TiCpCl3 adsorbed on Al-terminated Al3Ti(110) by rev-vdW-DF2 -> change in zero-point energy upon adsorption -0.01 eV, Bader net charge Q_ads -0.86 e, ΔWF on adsorption, 1.4 nm² per adsorbate -0.53 eV, maximum harmonic vibrational wavenumber of the adsorbate 3161 1/cm
amorphous Al2O3 with 7.2 OH groups/nm², O atom (bonded to S, and to Al of the surface) of intact adsorbed MeSO3H, at a coverage of 0.90/nm² by r2SCAN+rVV10 (remark: one small patch, and a learned potential made the glass; the surface is metastable, as it has a lower form; at best metastable, as a reacted form is lower) -> oxygen–sulfur bond length 1.48 Å, length of the O-Al bond to the substrate 1.93 Å, height above the topmost non-hydrogen atom of the adsorbate-free surface -0.1 Å
Hf0.5Zr0.5O2:Ce (Pca2₁, Ce on 6.25% of cation sites), (001) film, biaxial strain ε = +3%, one quasi-random cation arrangement in a Hf15Zr15Ce2O64 cell by r2SCAN+rVV10 -> crystallographic density 7.827 g/cm3, ω_eff of the polar phonons 266 1/cm
methylated a-SiO2 (SiOCH model) with 2.8 Si-CH3 and 1.4 OH per nm², reaction O-[C6H15Si]* + Ru(EtCp)2 → O-Ru(EtCp)* + [C6H15Si]EtCp (Ru(EtCp)2 = bis(ethylcyclopentadienyl)ruthenium) at a full inhibitor layer of (tert-butyl)(dimethylamino)dimethylsilane (bound by SiMe2(tBu)(NMe2) + H* → SiC6H15* + C2H7N; 0.7 per nm²), 10 Pa gas pressure, 1.45 nm² cell by transition-state theory on r2SCAN+rVV10 (remark: not checked against measurements; a structure isn't fully relaxed; from a constrained structure, not a true saddle; one patch of a glass that a learned potential made; the final products' energy is unknown; the slab may have a lower form; with estimated vibrations) -> log₁₀ of the net reaction rate per surface site (s⁻¹) at 150 °C, side reactions ignored -32.5, log₁₀ of the net reaction rate per surface site (s⁻¹) at 250 °C, side reactions ignored -26.5, log₁₀ of the net reaction rate per surface site (s⁻¹) at 350 °C, side reactions ignored -22.4
an O vacancy with added 2 H near the interface of amorphous HfO2 on amorphous In2O3, 0.6 Å into the amorphous In2O3 from interface 1 by HSE06 (remark: one site in one model; shallow levels aren't counted; the passivant doesn't stay bonded at the defect; includes a wider rearrangement of the stack) -> equilibrium charge state over the entire bandgap of amorphous In2O3 4 e
NiSi2, B-steps, running along a close-packed direction with triangular microfacets, on the (111) surface, fluorite structure, unreconstructed, terrace ending in a whole Si-Ni-Si layer, one layer high, from the vicinal (553) surface with terraces 14.3 Å wide, second lowest-energy edge termination in PBEsol at midway chemical potentials, whose least coordinated atom is Ni with 4 neighbours, with 1 fewer Si atom per period than the crystal and its terraces would have, mean over the Ni atoms with 7 neighbours within 2.80 Å by PBEsol -> displacement Δz from the ideal bulk site along the outward normal of the vicinal surface -0.01 Å, mean signed deviation of bond lengths from their bulk values -0.6 %, centre of gravity of the occupied d states referenced to the Fermi energy -3.26 eV
reaction Ni(acac)2(g) + 5 AlH3(N(CH3)3)(g) → NiAl3(s) + 2 AlH2(acac)(g) + 5 N(CH3)3(g) + 11/2 H2(g), acac: acetylacetonate by CCSD(T) with measured sublimation enthalpies and rev-vdW-DF2's formation energy of the solid -> reaction enthalpy at 298 K -3.76 eV
MoHCp(CO)3 adsorbed on Mo(110) by detailed balance with unit sticking on r2SCAN+rVV10//rev-vdW-DF2 (remark: the same calculation in rev-vdW-DF2 missed its lab check on binding energies; some starts fell apart, so it may be short-lived) -> log10 of the desorption rate constant in s⁻¹ at 200 °C -43.4, log10 of the desorption rate constant in s⁻¹ at 300 °C -32.2, log10 of the desorption rate constant in s⁻¹ at 400 °C -24.4
system of one HF molecule and an unsupported graphene layer with a naphthalene-like C10 unit cut out and each of the 8 rim atoms functionalized with one H by rev-vdW-DF2 on r2SCAN+rVV10 geometries (remark: r2SCAN+rVV10 missed its lab check on the few such cases measured; partly strain, at r2SCAN+rVV10's lattice constant) -> activation energy for permeation from the physisorbed state 0.247 eV
pre-reactive complex for gas-phase ligand exchange between WO2Cl2 and AlH3 to form WH(O)2Cl and AlH2Cl, singlet state by PBE0-D3(BJ)//ωB97X-D3(BJ) (remark: not checked against measurements) -> enthalpy at 298 K with respect to the infinitely separated reactants -141.9 kJ mol⁻¹
adsorbate-free anatase TiO2(101), ordered monolayer of the amine C4H11N (R-NH2 → RNH2*, R = butyl), Γ = 3.45 molecules nm⁻², 2/cell by rev-vdW-DF2 (remark: this kind of calculation missed its lab check) -> film thickness from the topmost atom of the uncoated substrate to the topmost atom of the monolayer, ignoring hydrogen 4.1 Å
Si(111):H (1 H per top Si), etch step (*Si)SiI3 → *SiI + SiI2(g) (SiI2 leaving), lateral cell size: 1.15 nm² by HSE06-D3(BJ)//r2SCAN+rVV10 (remark: r2SCAN+rVV10 missed its lab check on desorption) -> reaction energy ΔE with the products at infinite separation 1.89 eV
amorphous In-Ga oxide (In:Ga = 1:2), O vacancy holding one H (charge 0; as H on metal; the missing O was bonded to 3 In and 1 Ga; nearest metals Ga at 1.8 Å, In at 2.2 Å, In at 2.4 Å, In at 2.8 Å and Ga at 3.0 Å) by LAK on r2SCAN geometries (remark: not checked against measurements; a learned potential made the glass; this form is never the stable one in HSE06) -> rms width of the whole ESR spectrum from In, Ga and H hyperfine coupling 251.1 mT, overall ESR hyperfine broadening from In, Ga and H nuclei (standard deviation σ, single dominant nucleus excluded) 40.7 mT, normalized participation ratio of the spin density (~180-atom cell) 0.045
amorphous Ga2O3, Ga atom (bonded to 4 O at 1.83 to 1.89 Å), defect-free, quenched sample 4 by LAK on r2SCAN geometries (remark: such values missed their lab check; a learned potential made the glass; the sign means little, as η is near 1) -> ⁷¹Ga quadrupole coupling constant (C_Q) 10.5 MHz
amorphous In-Ga-Zn oxide (In:Ga:Zn = 1:2:1), O atom (bonded to 2 In and 1 Ga at 1.93 to 2.04 Å), defect-free, quenched sample 3 by LAK on r2SCAN geometries (remark: such values missed their lab check; a learned potential made the glass; the sign means little, as η is near 1) -> ¹⁷O quadrupolar coupling constant C_Q 5.57 MHz
amorphous multicomponent oxide with In, Ga and Zn cations in a mole ratio of 10:1:1, In atom (bonded to 6 O; 3.69 Å from the defect) at an O vacancy holding one H (charge -1; as H on metal; the missing O was bonded to 4 In; nearest metals In at 1.7 Å, In at 1.9 Å, In at 2.2 Å, In at 3.1 Å and In at 3.7 Å) by r2SCAN (remark: not checked against measurements; a learned potential made the glass; it may ionize in a larger cell; metals trap two of the electrons, and in HSE06 such forms are almost never as stable as charge +1; without the cell's charged background, about 0.2 eV higher per unit of positive charge; with the core hole its sign may differ) -> initial-state ΔBE(In 1s) vs. the In mean in the defect-free film 0.21 eV, initial-state contribution to the In 1s binding energy shift, referenced to the same atom with no defect present 0.03 eV